DFT results

Crystal	Case	Method	Remark	log10(R_W(110)/R_Si3N4) for uptake at 250 °C	log10(R_W(110)/R_Si3N4) for uptake at 400 °C
pristine W(110) compared with an amorphous Si3N4 surface carrying 4.3 NH2 and 4.3 NH groups per nm²	initial uptake of MoCl5 after the inhibitor tris(dimethylamino)(methyl)silane (100 Pa; a full layer wherever it stays), precursor at 10 Pa	transition-state theory on rev-vdW-DF2//r2SCAN+rVV10 (no better than guessing on published processes)	this method missed its lab check on sticking probabilities; first steps on ideal surfaces, not a film's selectivity; one patch of a glass that a learned potential made; the slab has a lower form; this approach missed its lab check on selectivity; uptake on Si3N4 may be too high; uptake on W(110) may be too high	0.0	0.5